First-principles data

Crystal; Space group; Method; Remark; Density of states within about 0.2 eV of the Fermi level [states/eV per atom]; Mean Fermi velocity [10⁵ m/s]
WVIr2; #123; TM; doubtful: the cell isn't fully relaxed; 0.799; 4.693